Computed values

Calculations on a (11-20)-oriented slab of HfZrBiSb (slab thickness of about 10 Å) with HSE03 yield a work function of 3.9 eV.
Calculations on the (1 0 0) surface plane of ZrTiGeSi3 in C2 (4.3 Å thick layer) with r2SCAN yield a work function of 4.0 eV.
Calculations on the (0 0 1) surface plane of MgZrRh in Pnma (12.2 Å thick layer) with r2SCAN+rVV10 yield a work function of 3.5 eV.
With HSE03+SOC, we obtain for a (10-10)-oriented slab of Nb2Co3Sn (thickness ≈ 9 Å, indices referred to the ordered cell) a work function of 4.2 eV.
Calculations on the (1 1 0) surface plane of Mg3ZrAu2 in Pmc21 (4.0 Å thick layer) with HSE06 yield a work function of 3.6 eV.
With HSE06, we obtain for a (110)-oriented slab of Y5PdTe4 (thickness ≈ 13 Å, indices referred to the ordered cell) a work function of 3.3 eV.
With r2SCAN+rVV10, we obtain for the (010) surface of TaNb2Mo3 in Cmmm (9.2 Å film) a work function of 4.7 eV.
With HSE06, we obtain for the (1 1 0) surface plane of Mg4La5Al in P4/mmm (10.9 Å thick layer) a work function of 3.1 eV.
Calculations on the (0001) surface plane of Pd3AuBi6Sb2 in R-3 (7.9 Å thick layer) with r2SCAN+SOC (remark: doubtful: the cells may differ in a second way, such as a distortion that only some of them made, so their differences needn't come from the stated change) yield a work function of 4.1 eV.
With PBEsol, we obtain for a (100)-oriented slab of ZrRu2Si2 (thickness: approx. 8 Å, indexing: ordered cell, substitution: Co for outermost Ru) a work function of 4.6 eV.
Calculations on a (100)-oriented slab of Mg6AuGa (~7 Å thick ({110} of the parent tetragonal lattice), outermost Mg replaced by Cd) with r2SCAN yield a work function of 4.2 eV.
With PBEsol, we obtain for the (1 0 0) surface plane of Ti2C in Pnma (14.9 Å thick layer) a work function of 2.8 eV.
With PBEsol, we obtain for the (10-11) surface plane of Ta12Cr in R-3m (4.6 Å thick layer) a work function of 4.2 eV.
Calculations on the (1 0 1) surface plane of Ta4CoSi in P4/mcc (5.8 Å thick layer) with r2SCAN yield a work function of 4.2 eV.
With PBEsol, we obtain for the (110) surface of MnFe2PdNi2 in P4/mmm (3.7 Å film) a work function of 4.7 eV.
Calculations on the (0 1 0) surface plane of C54 TiGe2 (10.7 Å thick layer) with optB88-vdW yield a work function of 4.7 eV.
Calculations on the (1 1 0) surface plane of MgScRhPd in F-43m (6.7 Å thick layer) with r2SCAN+SOC yield a work function of 4.0 eV.
With PBEsol, we obtain for the (1 1 0) surface plane of Co4PtAl5 in P4/mmm (4.0 Å thick layer) a work function of 4.8 eV.
Calculations on the (0 0 1) surface plane of Y4Ge2N in I4/mmm (22.6 Å thick layer) with TM yield a work function of 2.8 eV.
Calculations on the (1 1 0) surface plane of Mg4In2N in I41/amd (7.7 Å thick layer) with r2SCAN+rVV10 yield a work function of 3.7 eV.
Calculations on the (0 1 0) surface plane of Ca2GaSi in Amm2 (13.2 Å thick layer) with WC yield a work function of 3.3 eV.
With r2SCAN, we obtain for a (001)-oriented slab of Hf2Sn (about 14 Å thick, with niobium in place of the outermost hafnium) a work function of 3.5 eV.
Calculations on a (10-10)-oriented slab of RhIn2 (slab thickness of about 13 Å) with r2SCAN yield a work function of 4.3 eV.
Calculations on a (001)-oriented slab of YPt4Ge (thickness: approx. 14 Å, indexing: ordered cell, substitution: Sc for outermost Y) with MVS yield a work function of 4.2 eV.